Calculated properties

At the DFT (PBEsol) level, the band of the O-H stretch of OH bonded to Si (one mode per cell) at the reacting site after the step O-HfI3* + H2S → O-HfI2(SH)* + HI (earlier: HfI4 binds at O-H and loses I as HI) on (101)-oriented alpha-cristobalite SiO2 with 4.9 Q3 Si-OH surface sites per nm² (1.6 nm² surface cell) (remark: not checked against measurements; the product may have lower forms; rough, from few k-points) shows an infrared intensity (per cell, summed over both in-plane directions) of 440 km/mol.
According to DFT (PBEsol), the band of the Si-H stretch of SiH bonded to Ge and two Si (one mode per cell) beside the reacting site before the step B2H6(g) → BH3* + BH3(g) (at two bonded surface atoms (bare Ge and bare Ge)) on Si(110) covered with hydrogen except at the reacting site (1.3 nm² surface cell) (remark: not checked against measurements; rough, from few k-points) has an infrared intensity (per cell, summed over both in-plane directions) of 60 km/mol.
According to DFT (PBEsol), the band of the bend of NH bonded to C and Si (mixed with the antisymmetric deformation of CH3 bonded to C; the higher in wavenumber of 2 such; one mode per cell) at the reacting site before the step O-H* + O-SiH2(NHtBu)* → (O)2SiH2* + tBuNH2 (earlier: SiH2(NHtBu)2 binds at O-H and loses NHtBu as tBuNH2) on OH-terminated amorphous InGaZnO4 (6.9 OH nm⁻²) (1.2 nm² surface cell) (remark: not checked against measurements; one small patch, and a learned potential made the glass) has an infrared intensity (per cell, field normal to the surface) of 0.2 km/mol.
According to DFT (PBEsol), the band of the symmetric C-H stretch of CH3 bonded to N (one mode per cell) at the reacting site after the step SiMe3(NMe2) → SiMe3* + NMe2* on p(2×2)-O on Ru(0001) at a quarter monolayer in hcp hollows (1.0 nm² surface cell) (remark: not checked against measurements; the product may have lower forms) has an infrared intensity (per cell, field normal to the surface) of 8.0 km/mol.